Calculations on RuO3(OH)* → RuO3* + OH* on Ru(10-15) with RPBE//rev-vdW-DF2 (remark: this method puts whole depositions too far uphill) yield a ΔEr (each adsorbed species calculated separately) of -0.85 eV.
Calculations on AlH(N(CH3)3)* decomposition to AlH* and N(CH3)3* on the aluminum-terminated (100) surface of RuAl with rev-vdW-DF2 (remark: this method puts whole depositions too far uphill) yield a ΔEr (each adsorbed species calculated separately) of -0.34 eV.
With optB88-vdW//rev-vdW-DF2, we obtain for cyclo[C(CH2CH3)(SiCl2)CHCHCHCH]* dissociation to (EtCp)* and SiCl2* over Ru/Si-terminated RuSi(110) in the CsCl structure (remark: not checked against measurements) a ΔEr (each adsorbed species calculated separately) of 0.02 eV.
With r²SCAN+rVV10//rev-vdW-DF2, we obtain for the dissociation of adsorbed cyclo[CH(SiCl)CHCHCHCH] into adsorbed Cp and SiCl on Si-terminated IrSi(011) (lattice parameters b < a < c) (remark: not checked against measurements) a ΔEr (each adsorbed species calculated separately) of 0.49 eV.
Calculations on the reaction NiCl* → Ni* + Cl* on Ni-terminated δ-Ni2Si(100) (axes b < a < c) with optB88-vdW//rev-vdW-DF2 (remark: this method puts whole depositions too far uphill) yield a ΔEr (each adsorbed species calculated separately) of 0.05 eV.
Calculations on the surface reaction Al(CH3)2Cl2* + Rh(CO)2* ⟶ Rh(CH3)(CO)2* + Al(CH3)Cl2* on the Al/Rh-terminated RhAl(110) slab with RPBE//rev-vdW-DF2 (remark: this method puts whole depositions too far uphill) yield a ΔEr (each adsorbed species calculated separately) of 0.05 eV.
Calculations on the reaction O-[C3H9Si]* + Ru(acac)2(CO)2 → O-Ru(acac)(CO)2* + [C3H9Si]acac (Ru(acac)2(CO)2 = bis(acetylacetonato)dicarbonylruthenium) at a full inhibitor layer of (dimethylamino)trimethylsilane (bound by SiMe3(NMe2) + H* → SiC3H9* + C2H7N; 2.8 per nm²), less one molecule per cell, on amorphous SiO2 with 4.1 OH per nm² (1.45 nm² cell) with HSE06-D3(BJ)//r²SCAN+rVV10 (remark: not checked against measurements; one patch of a glass that a learned potential made; the slab has a lower form) yield a ΔE, separated reactants → adsorbed products of 1.63 eV and an energy of the separated products relative to the separated reactants of 1.77 eV.
With rev-vdW-DF2 on r²SCAN+rVV10 geometries, we obtain for the reaction Si-H + H2O → Si-OH + H2 of one molecule with one Si-H bond in amorphous Si52N56H16 (a model of Si-rich SiN:H at 13 at.% H concentration) (avg. over 3 typical bond sites) (remark: the same calculation in r2SCAN+rVV10 missed its lab check on reaction energies; the glass is a bond-switching model) a reaction energy E_rxn (w.r.t. the isolated molecule and bare glass, by-product outgassed, negative if downhill) of -0.97 eV.
With rev-vdW-DF2//r²SCAN+rVV10, we obtain for the reaction N-H* + Ru(EtCp)(dmpd) → N-Ru(EtCp)* + Hdmpd (Ru(EtCp)(dmpd) = (2,4-dimethylpentadienyl)(ethylcyclopentadienyl)ruthenium) at a full inhibitor layer of acetic acid (bound by AcOH + NH2* → C2H3O2* + NH3; 4.3 per nm²) on amorphous Si3N4 with 4.3 NH2 and 4.3 NH per nm² (1.16 nm² cell) (remark: not checked against measurements; its edge-sharing tetrahedra may be unusually reactive; one patch of a glass that a learned potential made; the slab has a lower form) a ΔE, separated reactants → adsorbed products of 0.64 eV and an energy of the separated products relative to the separated reactants of 1.57 eV.
With optB88-vdW//rev-vdW-DF2, we obtain for the reaction cyclo[CCCH2CHCHCCH2CH]* → cyclo[CCCH2CHCHCCHCH]* + H* on Rh(111) (remark: not checked against measurements) a ΔEr (each adsorbed species calculated separately) of -0.18 eV.
Calculations on the surface reaction NH3* + Br* ⟶ NH2* + HBr* on the Al/Sc-terminated Al3Sc(111) slab with optB88-vdW//rev-vdW-DF2 (remark: not checked against measurements) yield a ΔEr (each adsorbed species calculated separately) of 1.44 eV.
Calculations on the reaction HCOOH* → HCO* + OH* on Mo(110) precovered with 10.7 O per nm² (1.12 nm² cell) with r²SCAN+rVV10//rev-vdW-DF2 (remark: not checked against measurements; the layer rearranges into a lower form than its reference; the layer has a lower arrangement that the search missed) yield a ΔEr (each adsorbed species calculated separately) of -1.68 eV.